Computed values

- ordered In0.5Ga0.5Sb (space group P3m1), SL with (m, n) = (4, 4): DFT (PBEsol) heat of formation -0.08 eV atom⁻¹
- ordered Sn0.5Ge0.5O2 (space group P-421m): SCAN (remark: doubtful: it includes the strain energy of another functional's geometry) heat of formation -1.84 eV atom⁻¹
- GaAlNAs (space group P3m1): DFT (PBE) heat of formation -0.23 eV atom⁻¹
- In4N2SbAs (space group Pmm2), SL with (m, n) = (1, 1): optB88-vdW heat of formation 0.15 eV atom⁻¹
- In2GaAlSb2As2 (space group Pmm2), 2 + 2 superlattice: DFT (PBEsol) heat of formation -0.16 eV atom⁻¹
- ordered InP0.5Sb0.5 (space group R3m): revTPSS (remark: doubtful: it includes the strain energy of another functional's geometry) heat of formation -0.04 eV atom⁻¹
- HfZrGeSiS2 (space group P-4m2), 2 + 2 superlattice: PET-OMat-S (machine-learned potential) heat of formation -1.14 eV atom⁻¹
- ordered Zr0.5Ti0.5S2 (space group P-3m1): rev-vdW-DF2 heat of formation -1.57 eV atom⁻¹
- Mo6AlIr (space group P-4m2), 2 + 2 superlattice: PET-MAD-S 1.6 (machine-learned potential) heat of formation -0.18 eV atom⁻¹
- ordered W0.5Mo0.5S2 (space group P-6m2): rev-vdW-DF2 (remark: doubtful: it includes the strain energy of another functional's geometry) heat of formation -1.01 eV atom⁻¹
- Li2SrTaNbO7 (space group I4mm), 1 + 1 superlattice: DFT-LDA heat of formation -3.06 eV atom⁻¹
- ordered TiSi0.75Ge0.25 (space group Pmmm): PET-MAD-S 1.6 (machine-learned potential) heat of formation -0.52 eV atom⁻¹
- Fe2CoNi2 (space group Cm): DFT-LDA (remark: doubtful: it includes the strain energy of another functional's geometry) heat of formation 0.07 eV atom⁻¹
- ordered Al0.5In0.5BSb2 (space group P-4m2), SL with (m, n) = (1, 1): r2SCAN meta-GGA heat of formation 0.27 eV atom⁻¹
- LaYSc2O6 (space group P-3m1), SL with (m, n) = (1, 1): DFT (PBE) heat of formation -3.49 eV atom⁻¹
- ZrTi2VSi2Ge2 (space group Pmmm), 2 + 2 superlattice: r2SCAN+rVV10 (remark: doubtful: it includes the strain energy of another functional's geometry) heat of formation -0.43 eV atom⁻¹
- PbGeSn2S2Se2 (space group P4/mmm), SL with (m, n) = (2, 2): PET-OMat-S (machine-learned potential) heat of formation -0.37 eV atom⁻¹
- Co3Ni3N2 (space group P321), 1 + 1 superlattice: MACE-MPA-0 (machine-learned potential) heat of formation 0.02 eV atom⁻¹
- LaYCl6 (space group P-6): MACE-MPA-0 (machine-learned potential) heat of formation -2.46 eV atom⁻¹
- CaSb2 (space group Cmcm): MACE-MPA-0 (machine-learned potential) heat of formation -0.61 eV atom⁻¹
- LuAuSn (space group P63mc): r2SCAN meta-GGA heat of formation -0.82 eV atom⁻¹
- Ba2NbTiO6 (space group P4/mmm): DFT (PBEsol) heat of formation -3.11 eV atom⁻¹
- NbCr2RuCN (space group Pm), SL with (m, n) = (2, 2): PET-OMat-S (machine-learned potential) (remark: doubtful: the cells may differ in a second way, such as a distortion that only some of them made, so their differences needn't come from the stated change) heat of formation -0.06 eV atom⁻¹
- orthorhombic PdGe: rVV10 (remark: doubtful: it includes the strain energy of another functional's geometry) heat of formation -0.38 eV atom⁻¹